First-principles data

r2SCAN meta-GGA gives ZrVFe3Co (space group R3m) (remark: doubtful) a net magnetization of 0.0 μB/atom. r2SCAN+rVV10 gives AlV3Mn2S8 (space group R-3m, No. 166) a formation energy from the elements of -1.3 eV/atom. DFT (PBEsol) gives Cd3Pu (space group Pm-3m, No. 221) (remark: not the ground state) an electronic density of states near the Fermi level (within about 0.4 eV) of 2.686 states/eV per atom and a max. atomic spin moment m_s of 5.322 Bohr magnetons. HSE06 hybrid DFT predicts that Ba9Ge4O (space group I4/m) (+1.5% uniaxial strain along [001]) has a theoretical minimum direct band gap of 0.501 eV, an E(ε) − E(0) of 1.021 meV per atom and a uniaxial stress σ (positive in tension) of 0.627 GPa. r2SCAN meta-GGA predicts that Nb2Mo5 (space group I4/mmm) (-1.6% uniaxial strain along [110]) has an a-axis lattice constant of 3.174 Å, a cell length c of 22.47 Å, a mass density of 9.769 g/cm3, a ⟨d_NN⟩ of 2.717 Å, a minimum distance from Nb to its nearest neighbors of 2.749 Å and a longest Nb bond length in the first coordination shell of 2.815 Å. DFT (PBEsol) predicts that N-Nb2O5 (space group C2/m) (-3.6% biaxial strain in the (001) plane) (remark: doubtful: the cell isn't fully relaxed) has an E(ε) − E(0) of 43.30 meV per atom and a half-trace of the in-plane stress tensor (compression negative) of -13.37 GPa. PET-MAD-S 1.6 (machine-learned potential) predicts that Cs2NaZnF6 (space group Fm-3m) has a formation energy from the elements of -2.7 eV/atom. r2SCAN meta-GGA predicts that Zn2Ba2Ge (space group C2/c, No. 15) has a ν_H of 0.353, a polycrystalline longitudinal sound velocity of 2.757 km/s, a speed of sound (shear waves, polycrystal) of 1.315 km/s and a θ_D from the mean sound velocity of 143.4 K. HSE06+D3 gives ordered ZrS0.2Se1.8 (space group P3m1, No. 156) (-1% (0001) biaxial strain) a theoretical minimum direct band gap of 1.636 eV, an E(ε) − E(0) of 1.947 meV per atom and a half-trace of the in-plane stress tensor (compression negative) of -1.431 GPa. PET-OMat-S+D3(BJ) (machine-learned potential) predicts that Sn2ZrS6 (space group P-31m, No. 162) (P-31m atomic arrangement with 33% mixed pairs) has a cell volume per atom of 22 Å³/atom. PBEsol+DMFT gives VMo3S8 (space group P-6m2, No. 187) (4.5 GPa) a long-time d-shell moment in the paramagnet (maximum over sites) of 0.438 Bohr magnetons, a max. d-shell μ_inst of 1.807 Bohr magnetons and a mass enhancement m*/m of 1.387. PET-MAD-S 1.6 (machine-learned potential) gives TlAgGeF6 (space group F-43m, No. 216) (lattice parameters set to NaTlGeF6 values) a Hill-averaged shear modulus G_H of 10.65 GPa, an E_VRH of 30.51 GPa, an elastic stiffness c11 of 123.3 GPa, an elastic stiffness c12 of 50.23 GPa, an elastic stiffness c44 of 3.07 GPa and a ν_H of 0.432.